First-principles data

Q: What does r2SCAN give for an In atom (bonded to 5 O; 3.74 Å from the defect) at an O vacancy with one H 4.3 Å away (charge +1; as H on metal; the missing O was bonded to 3 Ga and 1 Zn; the metals nearest to the vacant site are Ga at 2.1 Å, Zn at 2.2 Å, Ga at 2.4 Å, Ga at 2.5 Å and Ga at 3.1 Å) in amorphous InGaZnO4 of low density (5.53 g/cm³) (remark: such values missed their lab check, which had only other elements; a learned potential made the glass; the structure isn't a minimum in HSE06)?
A: The nuclear quadrupole interaction constant C_Q(¹¹⁵In) is 242 MHz and the asymmetry η_Q of the quadrupole coupling tensor is 0.87.

Task: estimate the HSE06 on r2SCAN geometries result for an In atom (bonded to 5 O and 1 H; to 5 O without the defect; 1.98 Å from the defect) at interstitial H (charge -1; as H on metal; nearest metals Zn at 1.6 Å, In at 2.0 Å, In at 2.7 Å, Ga at 3.1 Å and In at 3.4 Å) in amorphous In-Ga-Zn oxide (In:Ga:Zn = 3:1:1) (remark: such values missed their lab check, which had only other elements; a learned potential made the glass; usually not the lowest form at this charge).
Answer: nuclear quadrupole interaction constant C_Q(¹¹⁵In) -190 MHz

Task: estimate the r2SCAN result for ruthenium incorporated on the magnesium sublattice (Ru_Mg) in ordered Mg0.5Zn0.5O [Pmc21] (ordered phase of the alloy).
Answer: ruthenium Bader net charge at a total defect charge of +3 1.94 e, ruthenium Bader net charge at a total defect charge of +2 1.66 e, ruthenium Bader net charge at a total defect charge of +1 1.52 e and ruthenium Bader net charge at a total defect charge of 0 1.09 e

Q: What does LAK on r2SCAN geometries give for an O atom (bonded to 4 Zn; 3.16 Å from the defect) at interstitial H (charge -1; as a hydroxyl; nearest metals In at 2.4 Å, Zn at 2.5 Å, Zn at 2.5 Å, In at 2.6 Å and Zn at 3.4 Å) in a-InZnO (In:Zn = 1:2) (remark: such values missed their lab check; a learned potential made the glass; it may ionize in a larger cell; metals trap two of the electrons, and in HSE06 such forms are almost never as stable as charge +1)?
A: The ¹⁷O quadrupole coupling C_Q (eQV_zz/h) is -1.52 MHz.